* SnPS₃ (R3̄, #148), 2D form, 3-layer: r2SCAN+rVV10 directional harmonic mean hole mass ⟨1/m_h*⟩⁻¹ 0.557 m₀
* Sn₃ZnO₄ (Amm2, #38), 2D form, 3-layer: rVV10 directional harmonic mean hole mass ⟨1/m_h*⟩⁻¹ 6.067 m₀
* Hf₂PtNiSi₂ (R3m, #160): TASK directional harmonic mean hole mass ⟨1/m_h*⟩⁻¹ 0.553 m₀
* K2MgGeS4 (I-42m): mBEEF (remark: doubtful) directional harmonic mean hole mass ⟨1/m_h*⟩⁻¹ 1.666 m₀
* Fr₃CsH₄O₄ (P1, #1): DFT (PBEsol) (remark: doubtful) directional harmonic mean hole mass ⟨1/m_h*⟩⁻¹ 2.354 m₀
* MgSnN2 (Pna21): DFT (PBEsol) directional harmonic mean hole mass ⟨1/m_h*⟩⁻¹ 0.385 m₀
* ordered GeMgSe₁.₅Te₀.₅ (Cm, #8): DFT (PBEsol) directional harmonic mean hole mass ⟨1/m_h*⟩⁻¹ 0.239 m₀, median energy of optical transitions 2.450 eV
* Ba₅SrS₅O (Cm, #8): r2SCAN+D3(BJ)-ATM directional harmonic mean hole mass ⟨1/m_h*⟩⁻¹ 0.659 m₀, enthalpy of mixing ΔH_mix from the C2/m end members Ba₅SrO₆ and Ba₅SrS₆ 61.48 meV per atom
* Hf₂Ni₂AlSb (I4̄2d, #122): DFT (r2SCAN) directional harmonic mean hole mass ⟨1/m_h*⟩⁻¹ 0.874 m₀
* CdInPSe (R3m): DFT (LDA) (remark: doubtful: the gap is so narrow that the bands may be inverted) directional harmonic mean hole mass ⟨1/m_h*⟩⁻¹ 0.071 m₀
* Cd5S2SeTe2 (Cm): DFT (r2SCAN) (remark: doubtful) directional harmonic mean hole mass ⟨1/m_h*⟩⁻¹ 0.259 m₀
* ZrSnSSe₃ (Pm, #6): DFT (LDA) (remark: doubtful) directional harmonic mean hole mass ⟨1/m_h*⟩⁻¹ 0.374 m₀
* ordered Ba₀.₅Ca₁.₅PdO₃ (C2, #5): revTPSS directional harmonic mean hole mass ⟨1/m_h*⟩⁻¹ 1.742 m₀
* stannite Zn₂CuGaS₄: hybrid DFT (HSE06) directional harmonic mean hole mass ⟨1/m_h*⟩⁻¹ 0.564 m₀
* Bi₅SbS₄Te₅ (Cm, #8), 2D form, 2-layer: DFT (LDA) directional harmonic mean hole mass ⟨1/m_h*⟩⁻¹ 1.069 m₀
* W2Mo3S6Se4 (Cm): GFN1-xTB (tight binding) directional harmonic mean hole mass ⟨1/m_h*⟩⁻¹ 0.929 m₀